Computed values

Q: What does r2SCAN and r2SCAN+rVV10 give for Mg3In2S6 [R3]?
A: The refractive indices for light polarised (across c) is 2.122 and the refractive indices for light polarised (along c) is 2.119.

Q: What does r2SCAN meta-GGA give for Mg2HgSe3 [Cc]?
A: The refractive indices for light polarised (along b) is 2.351, the refractive indices for light polarised (at θ = 87° from z and φ = 180° from x) is 2.359 and the refractive indices for light polarised (at θ = 3° from z and φ = 0° from x) is 2.391.